Simulation summary

r2SCAN+rVV10 gives LaCu3 (Pmma, orthorhombic) a shear modulus of 31 GPa and a Young's modulus E of 82 GPa.
r2SCAN gives the (111) surface of Rb2BaSiO4 (P213) a surface formation energy of 0.6 J m-2.
r2SCAN gives Co3ZnN (Pm-3m, cubic) a shear modulus of 109 GPa and a Young's modulus E of 280 GPa.
r2SCAN+rVV10, against HSE06's band edges predicts that H_i in AuP5O13 (P2_1, monoclinic) has a deepest defect transition level, from the nearer of the VBM and CBM of 0.75 eV, a donor ionisation energy (E_C − E_D) of 2.31 eV, an acceptor CTL w.r.t. VBM of 0.75 eV and a formation energy of H_i⁺ at the VBM of 0.49 eV.
PBEsol gives Ca2NiRu2 (R-3m) an enthalpy of formation of 0.2 eV atom⁻¹.
r2SCAN gives CsSc8Te10 (Pmm2, orthorhombic) a surface energy γ of the lowest-energy face in its most stable termination of 0.16 J m-2 and a work function ϕ of the energetically favoured termination of the easiest-to-form crystal face of 1.22 eV.
r2SCAN+rVV10 with independent particles and HSE06's gap, where absorption reaches 1 per μm predicts that Al5Si4C4N5 (P3m1, trigonal) (gap: HSE06, wavelength: 589, thickness: 500) (remark: by direct transitions alone, 2.95 eV above the indirect gap) has an absorption onset (α = 1 μm⁻¹) of 3.95 eV.
the study of doping limits (r2SCAN, against HSE06's band edges) gives ordered Rb0.25K0.75CuTe (P-3m1, trigonal) a p-type Fermi level limit above E_v of -1.21 eV and an n-type dopability limit below the conduction-band minimum (CBM) of 1.09 eV.
r2SCAN predicts that gallium monoxide (P-6m2, hexagonal) has a high-frequency dielectric constant ε_∞ (r2SCAN) of 4.86.
r2SCAN gives CuAlTeS (Cc, monoclinic) a compression modulus of 69 GPa.
r2SCAN gives a (110) slab of Nd4Si2PO8Cl (P2_1/m, monoclinic) (remark: 4f levels left out) an ionization potential (semilocal DFT) of 4.43 eV and an electron affinity E_ea calculated with a semilocal XC functional of 1.91 eV.
PBEsol gives the (310) surface of Hf2SiN4 (Fd-3m) a surface formation energy of 1.4 J m-2.
r2SCAN+rVV10 gives ordered Rb2Se0.5S2.5 (Pmc2_1, orthorhombic) a shear modulus of 11 GPa and a Young's modulus E of 27 GPa.
r2SCAN predicts that Al4Ge3O12 (C2/c, monoclinic) has an enthalpy of formation of -2.6 eV atom⁻¹.
r2SCAN gives Hf3Si (P4_2/n, tetragonal) an enthalpy of formation of -0.6 eV atom⁻¹.
r2SCAN predicts that MnPd5Hg2 (C2/m, monoclinic) has a compression modulus of 142 GPa.